Pt2RhTi3 (space group P4/mmm, tetragonal); DFT-LDA; electronic DOS in a window of about ±0.4 eV centered on the Fermi energy 1.070 states/eV per atom
NbSiTi (space group P-62m, hexagonal), (10-10) surface plane, 5.9 Å film; GGA-PBEsol; specific surface energy 2.78 J/m^2
Ca2CuNiSn4 (space group Amm2, orthorhombic), (010) surface plane, 8.7 Å film; HSE; work function Φ 3.74 eV
CoO2Pt (space group R-3m, rhombohedral), point defect Ca_Pt, 14.3% Ca; BLYP; electronic DOS in a window of about ±0.4 eV centered on the Fermi energy 0.188 states/eV per atom
AgCeCuK2S4 (space group Cm, monoclinic); HSE; calculated E_gap 1.38 eV
Ca2MgAg4Al3 (space group P-4m2), Ti substituting for Ca, 12.5% Ti; DFT-LDA; electronic DOS in a window of about ±0.4 eV centered on the Fermi energy 0.477 states/eV per atom
ordered In0.6Ga0.4P0.2Sb0.8 (space group R3m, rhombohedral), (11-20) surface plane, 4.4 Å film; HSEsol (remark: doubtful: this k-mesh is coarse for a metal); E_vac − E_VBM 5.41 eV
FeNiZn2 (space group P4/mmm, tetragonal), (110) surface plane, 5.5 Å film; HSE12s (remark: doubtful); work function Φ 4.16 eV